First-principles data

When the product complex of the gas-phase ligand exchange NbH3F2 + AlH3 → NbH4F + AlH2F (singlet) is calculated with ωB97X-D3(BJ), the H-Al Mayer bond order (additional bond between the two reactants) is 0.43 and the total Hirshfeld charge on the first reactant's atoms is -0.15 e.